{"compound": "tetragonal CaPdAu6", "space_group": "I4/mmm", "method": "PBEsol", "lowest zone-center optical phonon frequency (negative if imaginary) [cm⁻¹]": 51.70}
{"compound": "Rb3BrI2", "space_group": "P-3m1", "method": "HSE06", "calculated E_g (direct) [eV]": 4.759}
{"compound": "cubic Ni2MgSb", "space_group": "Fm-3m", "method": "HSE06", "lowest zone-center optical phonon frequency (negative if imaginary) [cm⁻¹]": 105.4}
{"compound": "orthorhombic Sc4BSe3", "space_group": "Cmmm", "method": "PBEsol", "average volume per atom [Å³/atom]": 18}
{"compound": "tetragonal PtNi2Co3", "space_group": "P4/mmm", "method": "r²SCAN", "mass per unit volume [g cm⁻³]": 11.57, "average nearest-neighbor distance [Å]": 2.497, "a-axis lattice constant [Å]": 2.562, "c [Å]": 10.70, "avg. 1NN shell distance (Co site) [Å]": 2.635}
{"compound": "monoclinic Li5CuO4", "space_group": "C2/m", "system": "(100) biaxial strain, ε = -0.5%", "method": "PBEsol", "average volume per atom [Å³/atom]": 9}
{"compound": "tetragonal CsKNaH2F", "space_group": "I4mm", "method": "HSE06", "calculated band-gap energy [eV]": 3.0}
{"compound": "monoclinic Ti2MoS5Se", "space_group": "Cm", "method": "r2SCAN+D3(BJ)", "average volume per atom [Å³/atom]": 19}